Calculated properties

| crystal | case | functional | remark | activation barrier (from the molecule's lowest state beside the bond) [eV] |
|---|---|---|---|---|
| reduced-density amorphous SiO2 | reaction Si-O + H2 → Si-H + H-O of one molecule with one Si-O bond, at the bond with the lowest transition state found | rev-vdW-DF2 on r²SCAN+rVV10 geometries | barely checked against measurements; the glass is a bond-switching model; probably about 0.2 eV too low, to judge by coupled cluster on molecules | 2.06 |